Simulation summary

amorphous InGaZnO4 with an amorphous SiO2 overlayer, In atom (bonded to 6 O at 2.01 to 2.45 Å; 0.7 Å into the amorphous SiO2 from the interface) in a stack; HSE06 ΔSCF (remark: atoms' shifts narrowly missed their lab check; one small model of the interface; includes this model's interface dipole); In 3d core-level shift with respect to the mean binding energy in the a-InGaZnO4 interior 1.09 eV
amorphous HfO2 with 6.7 OH/nm², reaction OH* + AcOH → OAc* + H2O (AcOH = acetic acid), 1.19 nm² of surface per supercell; r2SCAN+rVV10 (remark: one patch of a glass that a learned potential made); length of the new Hf-O bond in the product 2.24 angstrom
GSFE-curve midpoint (u/b = 0.5, b = 1/6[11-2]) on (111) in random fcc Au0.917Sn0.083, no segregation; RPBE on r2SCAN geometries (remark: not checked against measurements); γ_GSF 36.9 mJ/m²
low-density a-InGaZnO4 model with ρ = 5.53 g·cm⁻³, O atom (bonded to 4 In at 2.05 to 2.27 Å), quenched structure 5, no defects; HSE06 on r2SCAN geometries (remark: such values missed their lab check; a learned potential made the glass); ¹⁷O C_Q 1.75 MHz
Ge-doped tetragonal Hf0.5Zr0.5O2 (P42/nmc) with 6.25% of the cation sites substituted, fully relaxed Hf15Zr15Ge2O64 supercell, one special quasi-random structure; r2SCAN+rVV10 (remark: not checked against measurements; the cell is held, and may deform if free); mean electronic dielectric constant 4.87
a 4-atom In cluster on a free monolayer of MoS2, with one top S in 16 missing, unreacted with the surface; HSE06+D3(BJ)//r2SCAN+rVV10 (remark: the same calculation in r2SCAN+rVV10 missed its lab check; the flat form isn't level); energy of the heaped or upright form less the flat-lying form 0.52 eV
beta-trisilicon tetranitride, O_i–C_Si complex, charge -1, spin 1/2, about C1 symmetry, nucleus: N with 3 Si at 1.73 to 1.75 Å, 2.75 Å from the atom with the most spin; r2SCAN on HSE06 geometries (remark: this charge is never the stable one; in a test radical the isotropic part was over 25% off the all-electron value); ¹⁴N isotropic hyperfine coupling constant 3.90 MHz; nitrogen-14 anisotropic hyperfine parameter (A∥ − a)/2 1.84 MHz
an isolated pair of neutral Al and Ir atoms, lowest electronic state found, classical scattering by the repulsive part of the potential, by centre-of-mass energy; scalar-relativistic r2SCAN (remark: not checked against measurements); elastic momentum-transfer cross section Q_m at 100 eV 3.83 Å²; elastic momentum-transfer cross section Q_m at 300 eV 2.38 Å²; elastic momentum-transfer cross section Q_m at 1000 eV 1.24 Å²; elastic momentum-transfer cross section Q_m at 3000 eV 0.629 Å²
the reaction Ni(CH2CHCH2)2* → Ni(CH2CHCH2)(CH2CCH2)* + H* on Ni-terminated δ-Ni2Si(100) (axes b < a < c); harmonic transition-state theory on r2SCAN+rVV10//rev-vdW-DF2 (remark: the same calculation in rev-vdW-DF2 missed its lab check on barriers); log10 of the forward rate constant in s⁻¹ at 200 °C 5.7; log10 of the forward rate constant in s⁻¹ at 300 °C 7.0; log10 of the forward rate constant in s⁻¹ at 400 °C 7.9; log10(k_rev/s⁻¹) at 300 °C, per site at unit coverages 7.5; log10 of the reactive sticking coefficient at 300 °C 0.0
dissociation of adsorbed SiCl into adsorbed Cl and adsorbed Si on the Si-terminated NbSi2(10-12) surface; optB88-vdW//rev-vdW-DF2 (remark: the same calculation in rev-vdW-DF2 missed its lab check); transition-state energy relative to the adsorbed reactant 0.71 eV
subsurface interstitial H under the Ru(0001) surface, the most weakly bound atom of an adsorbed layer of 15.7 H atoms/nm² (9 per cell), with the others left on the surface, most stable site 2.15 to 4.3 Å deep; rev-vdW-DF2; maximum host displacement Δr_max due to all H atoms in the cell 0.06 angstrom; substrate deformation energy per supercell caused by all its H atoms 0.24 eV
amorphous oxide of In and Zn in the atomic ratio 1:5, Zn atom (bonded to 4 O; to 5 O without the defect; 3.94 Å from the defect) at an O vacancy (charge 0; the missing O was bonded to 1 In and 4 Zn; nearest metals Zn at 1.7 Å, Zn at 1.7 Å, In at 2.3 Å, Zn at 2.3 Å and Zn at 2.4 Å); LAK on r2SCAN geometries (remark: such values missed their lab check; a learned potential made the glass; it may ionize in a larger cell); ⁶⁷Zn quadrupolar coupling constant C_Q -12.5 MHz
iridium monosilicide (Pnma, #62), suspended (100)-oriented film, 0.83 nm in thickness,, 9 atomic planes, Si termination top and bottom, bulk-truncated d_12(Si–Ir) = 1.00 Å, 300 K, I ∥ [001]; RPBE on rescaled r2SCAN geometries (remark: not checked against measurements); G_ball/W (ΔE_F = -0.2 eV) 7.18 G₀/nm; G_ball/W (ΔE_F = -0.1 eV) 6.20 G₀/nm; G_ball/W (ΔE_F = +0.1 eV) 6.09 G₀/nm; G_ball/W (ΔE_F = +0.2 eV) 6.00 G₀/nm
gas-phase reaction Ni(dmamp)2 + H2O → Ni(OH)(dmamp) + Hdmamp, dmamp: 1-dimethylamino-2-methyl-2-propoxo; r2SCAN-D4//PBE0-D3(BJ) (remark: not checked against measurements; the saddle lies below the separated products; a ground state's spin is unsure; the program warned about an electronic state; the products need a change of spin; the barrier from the reactants' complex may be much higher); ΔH‡ (298 K), one step, relative to separated reactants 35.0 kJ mol⁻¹
the second transition state in the aqueous cleavage of the Ge-O bond of Ge(OH)2F-OGe(OH)3 (a cluster model of GeO2) by HF with H3O⁺, 3 further explicit waters, etchant at 1 mol/L, its parts already together, associative path; at this point: H transfer; ωB97M-V/SMD//B3LYP-D4; WBI of the Ge–O bond to the leaving group 0.47; IAO charge on the central Ge atom 1.84 e; intrinsic atomic orbital (IAO) charge of the departing oxygen -0.84 e
gaseous InPhCl2, name: dichloro(phenyl)indium; ωB97M-V without VV10//ωB97X-D3(BJ); permanent dipole moment 4.15 D
SiCl4 on an otherwise clean Pd(111) surface, coverage 0.95 per nm², reacted: split into SiCl3 (on Pd) and Cl (on Pd), 1 Si-Cl bond opened; rev-vdW-DF2 (remark: the same calculation in r2SCAN+rVV10 missed its lab check; other products may be lower); energy change on reactive adsorption of the gas-phase molecule (negative if exothermic) -1.95 eV
amorphous In-Ga-Zn oxide (In:Ga:Zn = 5:1:3), O atom (of a hydroxyl; neighbours Ga at 1.90 Å (which has 4 O), Zn at 1.99 Å (4 O); H at 0.966 Å; 0.97 Å from the defect) at interstitial H (charge +1; as a hydroxyl; nearest metals Ga at 2.4 Å, Zn at 2.5 Å, Zn at 2.6 Å, Zn at 3.1 Å and Ga at 3.2 Å), 1 eV broadening, energy scale calibrated to ZnO's measured peak; LAK with a full core hole on r2SCAN geometries (remark: such values missed their lab check; a learned potential made the glass; includes a lasting rearrangement of the glass); rising-edge energy at 0.25 Mb in the O K-edge absorption spectrum 533.45 eV; spectral centroid E_c of the oxygen K-edge absorption in the range 528 to 548 eV 539.33 eV; X-ray absorption peak energy E_p (O K edge, 1st of 3 peaks) 536.2 eV; position of the 2nd of 3 oxygen K-edge absorption peaks 539.7 eV; O K-edge XAS peak energy E_peak (3rd of 3) 546.1 eV
aqueous cleavage of the Si-H bond of Si(NH2)3-H (a cluster model of hydrogen-rich nitride or polysilazane) by water, microsolvated by 3 additional waters, in pure water, associative channel, not the lowest located; LC-ωPBE-D3(BJ)/SMD//B3LYP-D4 (remark: this method missed its lab check); Gibbs free energy barrier at 25 °C (largest rise from the reactants or any preceding minimum) 101.0 kJ mol⁻¹
amorphous oxide with a metal composition of In:Ga:Zn = 3:2:1, In atom (neighbours O at 2.03, 2.06, 2.10, 2.21 and 2.30 Å; nearest metal Ga at 3.13 Å; 2.44 Å from the defect) at an O vacancy (charge +1; the missing O was bonded to 3 In; nearest metals In at 2.1 Å, In at 2.4 Å, In at 3.2 Å, In at 3.3 Å and Ga at 3.5 Å); r²SCAN (remark: not checked against measurements; a learned potential made the glass; it may ionize in a larger cell; this method's Ga and In couplings were 30 to 70% too small in two measured radicals; the isotropic part lacks core polarization; this form is never the stable one in HSE06); isotropic part of the ¹¹⁵In hyperfine tensor 542 MHz; smallest-magnitude principal value of the ¹¹⁵In hyperfine tensor 531 MHz; ¹¹⁵In hyperfine interaction along the principal axis of second-strongest coupling 533 MHz; ¹¹⁵In hyperfine interaction along the principal axis of strongest coupling 563 MHz
substrate-free Hf0.5Zr0.5O2 film with a thickness of 5 cation layers, cut parallel to the (111) plane of the polar Pca21 crystal, [001] polar axis, Hf and Zr on alternating atomic planes, coverage per 45 Å² of 1 NH2⁻ (positive face) and 1 H⁺ (negative face); one-shot HSE06 on r2SCAN+rVV10 orbitals and geometries (remark: not checked against measurements; sensitive to the arrangement of H); ionization potential change ΔI compared with the bare slab (bulk valence band top to vacuum level, both faces averaged) -0.79 eV
magnesia (Fm-3m, #225), primary Mg recoil, PKA bonded to 6 O, 184-atom supercell, T = 0 K, recoil about 3° off [111] and 52° from the direction to a bonded neighbor, impact parameter 0.2 Å with the O atom 3.6 Å ahead; r2SCAN molecular dynamics (remark: this method missed its lab check in oxides); TDE for any surviving defect 64.5 eV; threshold displacement energy for Frenkel pair formation (not necessarily involving the struck atom) 64.5 eV
gaseous SnMeCl2, name: dichloro(methyl)tin; ωB97X-D3(BJ); R_Sn–C 2.152 angstrom; Sn–Cl distance (center to ligand) 2.334 angstrom; θ_C-Sn-Cl 106 deg; Cl–Sn–Cl valence angle 105 deg
gas-phase reaction AsH2I → AsH2 + I; a collision-limit estimate on CCSD(T)//PBE0-D3(BJ) (remark: not checked against measurements); log₁₀ of the upper-bound high-pressure-limit rate coefficient in s⁻¹ at 200 °C -5.7; log₁₀ of the upper-bound high-pressure-limit rate coefficient in s⁻¹ at 300 °C -2.0; log₁₀ of the upper-bound high-pressure-limit rate coefficient in s⁻¹ at 400 °C 0.6